First-principles data

optB88-vdW//rev-vdW-DF2 predicts that the surface reaction Al(N(CH₃)₂)(CH₃)(ads) → Al(CH₃)(ads) + N(CH₃)₂(ads) on Al-terminated γ-TiAl(110) (remark: the same calculation in rev-vdW-DF2 missed its lab check) has an activation barrier from the adsorbed reactant of 0.71 eV.
optB88-vdW//rev-vdW-DF2 gives the surface reaction SiI₃CH₂CHCH₂_ads → CH₂CHCH₂_ads + SiI₃_ads at the Ni/Si-terminated (111) surface of NiSi (remark: the same calculation in rev-vdW-DF2 missed its lab check) an activation barrier from the adsorbed reactant of 1.25 eV and an energy of the transition state relative to the gas-phase reactant of -0.75 eV.
optB88-vdW//rev-vdW-DF2 predicts that H–Si bond scission of SiH* to H* + Si* over Ir(211) (remark: the same calculation in rev-vdW-DF2 missed its lab check) has an activation barrier from the adsorbed reactant of 0.29 eV.
rev-vdW-DF2 predicts that the reaction SiF* → F* + Si* on Si-terminated C49-TiSi2(021) (axes a < c < b) (remark: this method missed its lab check; the surface itself rearranges) has an activation barrier from the adsorbed reactant of 1.16 eV.
RPBE//rev-vdW-DF2 gives the reaction Rh(EtCp)* → Rh(cyclo[C(CHCH3)CHCHCHCH])* + H* on Rh(111) an activation barrier from the adsorbed reactant of 1.18 eV.
rev-vdW-DF2 gives the surface reaction CCC(CH₂)CO_ads → CH₂CCC_ads + CO_ads over Ru(101̄5) (remark: this method missed its lab check) an activation barrier from the adsorbed reactant of 0.94 eV.
rev-vdW-DF2 gives the reaction CO* → C* + O* on Co(0001) (remark: this method missed its lab check) an activation barrier from the adsorbed reactant of 2.28 eV and an energy of the transition state relative to the gas-phase reactant of 0.49 eV.
optB88-vdW//rev-vdW-DF2 predicts that the elementary step SiCl₃F* + * → SiCl₂F* + Cl* on Mo₃Si(110) with Si termination (remark: the same calculation in rev-vdW-DF2 missed its lab check; DFT didn't follow the whole path) has an activation barrier from the adsorbed reactant of 0.28 eV and an energy of the transition state relative to the gas-phase reactant of -0.24 eV.
rev-vdW-DF2 predicts that the reaction CHNH* → CH* + NH* on Si-terminated TaSi2(10-12) (remark: this method missed its lab check) has an activation barrier from the adsorbed reactant of 0.56 eV.
rev-vdW-DF2 predicts that the reaction MoO2F* → MoOF* + O* on Mo(321) (remark: this method missed its lab check) has an activation barrier from the adsorbed reactant of 0.69 eV.
optB88-vdW//rev-vdW-DF2 gives the surface reaction Ti(NH₂)Cl₃_ads → TiCl₃_ads + NH₂_ads at the N/Ti-terminated (100) surface of TiN (remark: the same calculation in rev-vdW-DF2 missed its lab check) an activation barrier from the adsorbed reactant of 1.75 eV.
r²SCAN+rVV10//rev-vdW-DF2 gives the elementary step CH₂CHCH* → CH₂CHC* + H* at the Co/Si-terminated (100) surface of CoSi (remark: the same calculation in rev-vdW-DF2 missed its lab check; the slab's lower magnetic state isn't used) an activation barrier from the adsorbed reactant of 0.98 eV.
optB88-vdW//rev-vdW-DF2 predicts that the elementary step MoO(NH)(OH)Cl* → Mo(NH)(OH)Cl* + O* on β-Mo₂N(001) (Mo/N termination) (remark: the same calculation in rev-vdW-DF2 missed its lab check; the program warned about an electronic state) has an activation barrier from the adsorbed reactant of 1.53 eV.
RPBE//rev-vdW-DF2 gives the dissociation of Ta(CH₃)₂(NH₃)Cl₂* into Ta(CH₃)₂(NH₂)Cl₂* and H* on N-terminated ε-TaN(101̄1) (remark: further bonds break past the saddle) an activation barrier from the adsorbed reactant of 1.06 eV.
r²SCAN+rVV10//rev-vdW-DF2 gives the elementary step CH₃CH(CH₃)N* + * → CH₃C(CH₃)N* + H* on NiSi₂(111) with Si termination (remark: the same calculation in rev-vdW-DF2 missed its lab check) an activation barrier from the adsorbed reactant of 0.45 eV.
r²SCAN+rVV10//rev-vdW-DF2 gives the surface reaction SiC* → C* + Si* over the Al-terminated (100) plane of RuAl (remark: the same calculation in rev-vdW-DF2 missed its lab check) an activation barrier from the adsorbed reactant of 1.14 eV.
RPBE//rev-vdW-DF2 gives the reaction SiBr2I* → SiBrI* + Br* on Si-terminated TiSi(210) (axes b < c < a) (remark: the saddle is mainly another motion than the bond's breaking) an activation barrier from the adsorbed reactant of 0.10 eV.
RPBE//rev-vdW-DF2 gives the surface reaction C₂H₅_ads → CH₃_ads + CH₂_ads at the Hf/N-terminated (100) surface of HfN (remark: the program warned about an electronic state) an activation barrier from the adsorbed reactant of 1.97 eV.
optB88-vdW//rev-vdW-DF2 gives the reaction CH3CHNCH3* → CH3CNCH3* + H* on Al/Ni-terminated NiAl(110) (remark: the same calculation in rev-vdW-DF2 missed its lab check) an activation barrier from the adsorbed reactant of 0.62 eV and an energy of the transition state relative to the gas-phase reactant of -0.42 eV.
r²SCAN+rVV10//rev-vdW-DF2 predicts that CH₂N_ad → HCN_ad + H_ad on IrSi (011) (Si-terminated, axes b < a < c) (remark: the same calculation in rev-vdW-DF2 missed its lab check) has an activation barrier from the adsorbed reactant of 1.12 eV.
RPBE//rev-vdW-DF2 gives the reaction CH3CH(CH3)NCHCNC(CH2)CH3* → CH3CH(CH3)NCHCNC(CH2)CH2* + H* on Ni(111) an activation barrier from the adsorbed reactant of 0.66 eV.
optB88-vdW//rev-vdW-DF2 gives the elementary step CH₃CH₂C* → CH₃CHC* + H* at the Al/Sc-terminated (111) surface of Al₃Sc (remark: the same calculation in rev-vdW-DF2 missed its lab check) an activation barrier from the adsorbed reactant of 0.52 eV.
optB88-vdW//rev-vdW-DF2 predicts that the elementary step Al(CH₃)₂BrCl* + * → Al(CH₃)₂Br* + Cl* on Al₃Ta(110) with Al termination (remark: the same calculation in rev-vdW-DF2 missed its lab check; an earlier saddle may be higher) has an activation barrier from the adsorbed reactant of 0.58 eV.
rev-vdW-DF2 predicts that the reaction Al(CH3)* → Al* + CH3* on Al-terminated θ-CuAl2(001) (remark: this method missed its lab check) has an activation barrier from the adsorbed reactant of 0.32 eV.